Calculated properties

r2SCAN gives the Pr₃Ag₄Sn₄ (001) surface in Immm (outermost layer a half layer of Pr, subsurface PrSn₂) an E_vac − E_F of 2.68 eV.

r2SCAN+rVV10 with HSE06 band edges predicts that a Sb vacancy in InGa₂Sb₃ in Cc (site 4a at 0.37 0.41 0.11, in the growth that favours it most) (remark: further charges may be stable) has a defect formation energy with E_F halfway between the VBM and CBM of 2.12 eV.

HSE06 predicts that the SrAl₂SiS₆ (131) surface in C2/c (outermost layer S, subsurface Sr, from the bulk band edges) has a VBM depth below vacuum of 7.51 eV.

r2SCAN+rVV10 with HSE06 band edges gives a P vacancy in CdInPS in R3m (remark: further charges may be stable) a (3+/1+) CTL above the VBM of 0.20 eV, a (3+/1+) CTL below the CBM of 1.38 eV, a (1+/0) CTL above the VBM of 1.03 eV, a (1+/0) CTL below the CBM of 0.55 eV, a (0/1-) CTL above the VBM of 1.22 eV and a (0/1-) CTL below the CBM of 0.36 eV.